- Ga3Nb2Zr3B (P6_3/mcm, no. 193): a learned potential, Reuss's bound at 300 K, on a structure that the potential relaxed and DFT didn't MLFF Reuss bound on the bulk modulus at T = 300 K 140.8 GPa
- Ta2CSb2 (P-3m1): r²SCAN+rVV10 current spin polarization (I_maj − I_min)/(I_maj + I_min) 0.0 %, rms Fermi velocity 7.16 10⁵ m/s, lowest Drude plasma frequency in any crystal direction 1.31 eV, product of bulk resistivity and electron mean free path 13.9 10⁻¹⁶ Ω m², ρλ along the best axis 9.5 10⁻¹⁶ Ω m², (ρλ)_max (worst axis) 198.1 10⁻¹⁶ Ω m²
- Ag2Te3 (C2/c, no. 15): hybrid DFT (HSE06) calculated VBM–CBM gap 0.60 eV
- SnRb2O3 (Cmc2_1, no. 36): r²SCAN, averaged at 300 K average hole effective mass 4.40 m0
- BeOsGe (I4mm, no. 107): DFT (r2SCAN) volume 12.1 Å^3/atom
- hexagonal La2O2S: DFT (r2SCAN) calculated VBM–CBM gap 3.38 eV
- double perovskite MoZnBa2O6: DFT (r2SCAN) ρ_calc 6.62 g/cm³, E_coh 5.41 eV atom⁻¹
- TaTiLaO6 (P312, no. 149): r²SCAN, of the electrons alone, at long wavelengths refractive index (RI) 2.132, optical birefringence 0.209
- LaOS (Cmce): DFT (r2SCAN) formation energy from the elements -2.90 eV atom⁻¹
- Pb2NaSbTe4 (P2/m, no. 10): r²SCAN+rVV10 ρ_calc 6.91 g/cm³, decomposition energy ΔEd (compound minus competing phases) 31 meV/atom, E_coh 3.00 eV atom⁻¹
- NaMnCl3 (R-3): r²SCAN+U+rVV10 me* 7.86 m0
- BiAgS2 (C2/m, no. 12): r²SCAN, of the electrons alone, at long wavelengths refractive index (RI) 3.580, optical birefringence 0.439
- AlY2Si3 (Imm2, no. 44): DFT (PBEsol) net magnetic moment μ 0.00 μ_B/atom
- Zr7P6Te2 (P-3m1, no. 164): r²SCAN+rVV10 ωp (maximum over directions) 4.28 eV, ħω_p,max − ħω_p,min 2.96 eV
- Li3B2H (Cmcm, no. 63), wavelength: 633, thickness: 10: DFT (PBE) chroma 2, total solar absorptance of a smooth, flat surface 58 %, visible light transmittance of a film 10 nm thick 66 %, width of the hyperbolic energy window 2.13 eV, reflectivity difference ΔR between polarisations at λ = 633 nm 69 points
- PdLa2BaO5 (P4/mbm, no. 127): DFT (r2SCAN) εs 29.3
- Cs4Cd3 (P63/m): a learned potential, on a structure that the potential relaxed and DFT didn't V_MLIP (MLIP-relaxed geometry, not DFT-relaxed) 65.05 Å^3/atom, MLIP formation energy (MLIP-relaxed structure, no DFT relaxation) 0.013 eV atom⁻¹, MLIP energy above competing phases (MLIP-relaxed structure, no DFT relaxation) 46 meV/atom
- AlMo (P4/mmm, no. 123): DFT (r2SCAN) formation energy from the elements -0.08 eV atom⁻¹
- α-SnO (P4/nmm): DFT (r2SCAN) me* 0.31 m0
- Be2ThH3 (P-3m1, no. 164): DFT (r2SCAN) net magnetic moment μ 0.00 μ_B/atom
- Rb2TiNF3 (Imm2): DD-r²SCANH with spin-orbit coupling calculated VBM–CBM gap 5.99 eV
- Be2BP5O16 (P2, no. 3): r²SCAN+rVV10 net magnetic moment μ 0.00 μ_B/atom
- WTiZnO6 (R3, no. 146): DD-r²SCANH with spin-orbit coupling Eg^dir − Eg (DD-r2SCANH) 0.07 eV
- YCl3 (P63/mmc): HSE06+D3 calculated VBM–CBM gap 4.55 eV
- BeOs2B (P-6m2, no. 187): DFT (r2SCAN) volume 10.8 Å^3/atom
- NdNbO4 (P21/c): DFT (r2SCAN) (remark: without LO-TO splitting) highest optical phonon frequency at Γ 843 1/cm
- InBi (P4/nmm), compare: structure: PBEsol against the same structure PBEsol total energy minus that of the lower structure in the attempt's report -63 meV/atom
- In5HgPt6 (Imm2, no. 44): r²SCAN+rVV10 formation energy from the elements -0.51 eV atom⁻¹
- Li2VO(P2O7) (P21/c): derived from harmonic phonons (r²SCAN+U, with PBEsol+U's Born charges) CV/V (r2SCAN+U, harmonic, T = 298 K) 2.49 MJ/(m³·K)
- InPtPa (F-43m, no. 216): DFT (r2SCAN) net magnetic moment μ 0.00 μ_B/atom
- TcMoZr2 (Fm-3m, no. 225): DFT (r2SCAN) ρ_calc 8.67 g/cm³, decomposition energy ΔEd (compound minus competing phases) 139 meV/atom, E_coh 5.94 eV atom⁻¹, density of states at the Fermi level 1.25 per eV per atom
- BaBe2Sb2 (P-3m1): r²SCAN+rVV10 ρ_calc 5.26 g/cm³, decomposition energy ΔEd (compound minus competing phases) 136 meV/atom, E_coh 3.52 eV atom⁻¹